crystal; space group; method; E_form [eV per atom]
monoclinic KMnAmWO6; P21, #4; r2SCAN+U; -2.54
Ca3USc2As6; C2/m; r2SCAN; -1.38
monoclinic CSO3ClF3; P21/c, #14; r2SCAN+rVV10; -1.43
tetragonal In6SnBi intermetallic; P4/mmm, #123; r2SCAN; 0.05
monoclinic LaGaGe2O7; P21/c, #14; r2SCAN; -2.38
cubic Cu5FeO8 (copper iron oxide); F-43m, #216; r2SCAN+U; -0.92
orthorhombic Hf2ZrNi4Ge2Si2; Immm, #71; r2SCAN; -0.84
tetragonal iron antimonate (FeSbO4); I-4m2, #119; r2SCAN+U; -1.65
rhombohedral AlNb3(PO4)6; R3, #146; r2SCAN; -2.66
tetragonal SrNiSiN; P4/nmm, #129; r2SCAN; -0.91
triclinic CaAu8Sb3 (calcium gold antimonide); P1, #1; r2SCAN; -0.15
monoclinic Mg2Mn3CrS8 (magnesium manganese chromium sulfide); C2/m, #12; r2SCAN; -1.11